First-principles data

compound	system	theory	remark	classical electron capture barrier at charge +4 from the configuration coordinate diagram [eV]	non-radiative electron-capture barrier by Marcus theory, starting from charge state +4 [eV]
monoclinic hafnium(IV) oxide	Ta in an interstitial position, net spin 1 μB at charge +4 and 0 μB at charge +3	HISS	the spin is unsure; an unsure charge correction; such barriers missed their lab check, and real ones can be far lower	1.45	1.25